DFT results

WNb (Cmmm), at a pressure of 7.5 GPa by r²SCAN -> lattice constant a 3.186 Å, lattice constant b 4.513 Å, lattice constant c 4.526 Å, density 14.12 g/cm³, mean distance to the nearest neighbour 2.762 Å, shortest distance from Nb to its first shell of neighbours 2.762 Å
orthorhombic Cu2GeSe3 (Imm2), (010) in-plane biaxial strain of +1%, no out-of-plane cell relaxation by LDA -> calculated band gap 0.00 eV [measured: unstrained Cu2GeSe3 (Imm2): band gap 0.8 eV]
ZrSi2C3 (Imm2) by PET-MAD-S 1.6 (machine-learned potential) -> volume 12.1 Å³ per atom
SnZnF6 (R-3) by DSH -> calculated smallest direct gap 10.24 eV
SnCaAgNaS4 (I-4) by DD-r2SCANH+SOC -> calculated band gap 3.43 eV
AgHf4N2S (P-6m2) by r²SCAN -> resistivity at 300 K 44.5 μΩ cm
Zn6S5Te (Cm) by vdW-DF2 -> calculated smallest direct gap 0.674 eV
BaCaHgF6 (Imm2) by PBEsol -> static dielectric constant 10.8
Nb2ScLuO8 (Cm), same cell size and shape as LuAlNb2O8 by HSE06 -> lowest optical phonon at the zone centre (negative if imaginary) 72.81 cm⁻¹
MoTa2W3 (P2/m) by PBEsol -> longitudinal speed of sound in a polycrystal 5.012 km/s, transverse speed of sound in a polycrystal 2.608 km/s, elastic Debye temperature 343.7 K
NbMoSSe3 (P3m1) by rVV10 (remark: without LO-TO splitting) -> highest zone-center phonon frequency 392 cm⁻¹
AgTi2 (I4/mmm) by r²SCAN -> resistivity times mean free path, ρλ (in the basal plane) 17.88 10⁻¹⁶ Ω m², resistivity times mean free path, ρλ (along c) 10.67 10⁻¹⁶ Ω m²
AlIn3P3As (Amm2) by PBEsol (remark: without LO-TO splitting) -> highest zone-center phonon frequency 397 cm⁻¹
Rb3BAs2 (C2/c), at a pressure of 3 GPa by evGW@r2SCAN -> calculated band gap 3.15 eV
In3AlP3Sb (Pmm2), +3% biaxial strain in the (100) plane by HSE06 -> calculated smallest direct gap 0.725 eV, energy relative to the unstrained cell 19.05 meV/atom, mean in-plane stress, positive in tension 3.741 GPa
Pd3Zn (R-3m) by r2SCAN+SOC -> volume 14.5 Å³ per atom
CaRbCsBrI3 (Imm2) by TPSS -> volume 48.9 Å³ per atom
SiWCN (P3m1) by RPA@r2SCAN -> formation energy -0.04 eV per atom
LiTaO2 (P63/mmc) by PET-OMAD-S (machine-learned potential) -> volume 9.4 Å³ per atom
CuNi4Al5 (P4/mmm) by PBEsol -> calculated band gap 0.00 eV
Sn3Ge5 (P-4m2), -0.75% equibiaxial strain in (110) by r²SCAN -> lattice constant a 4.251 Å, lattice constant c 11.97 Å, density 5.522 g/cm³, mean distance to the nearest neighbour 2.586 Å, shortest distance from Ge to its first shell of neighbours 2.517 Å, longest distance from Ge to its first shell of neighbours 2.631 Å
Ni2GaSi (P63/mmc) by PBEsol -> density of states within about 0.2 eV of the Fermi level 0.321 states/eV per atom, shear modulus (Hill average) 35.02 GPa, Young's modulus (Hill average) 98.51 GPa, elastic constant C11 283.9 GPa, elastic constant C12 113.5 GPa, elastic constant C13 115.8 GPa
Mo5HfGe2 (P-4m2) by r²SCAN -> density 10.67 g/cm³, mean distance to the nearest neighbour 2.559 Å, lattice constant a 4.996 Å, lattice constant c 5.009 Å, mean distance from the Hf site to its 14 nearest neighbours 2.912 Å
RbCdAsBr3Cl3 (P1) by HSE06 (remark: doubtful) -> hole mass (harmonic mean over directions) 5.177 m_e
CdNaKO2 (C2/m) by PBEsol -> lowest optical phonon at the zone centre (negative if imaginary) 58.05 cm⁻¹
Y2InSc2N5 (I4mm) by PBEsol -> lowest optical phonon at the zone centre (negative if imaginary) -39.01 cm⁻¹
BiRb2CsF6 (R3) by PBEsol -> lowest optical phonon at the zone centre (negative if imaginary) 59.46 cm⁻¹, mean electronic relative permittivity 2.300, long-wavelength refractive index (mean over directions) 1.517, birefringence (extraordinary less ordinary index) -0.013
Ga7P3Bi2Sb2 (R3m) by r²SCAN -> formation energy -0.19 eV per atom
HfZr2SiC4 (P3m1) by DD-r2SCANH -> calculated band gap 1.39 eV
La2Mg3Sr (P4/mmm) by PBEsol -> bulk modulus 30 GPa
GaCuPdIr (F-43m), at a pressure of 5 GPa by optPBE-vdW -> volume 13.7 Å³ per atom
L12 CoNi3 (Pm-3m) by r²SCAN (remark: without LO-TO splitting) -> highest zone-center phonon frequency 293 cm⁻¹